* H<sub>2</sub>O<sub>2</sub> on Mo(110) with 10.7 preadsorbed O atoms per nm², 1.12 nm² cell: rev-vdW-DF2 (remark: an adsorbed state may be short-lived; the layer has a lower arrangement that the search missed) shortest bond from adsorbate O to surface Mo 2.30 Å, O-H bond length within the adsorbate 0.99 Å, O-O bond length within the adsorbate 1.48 Å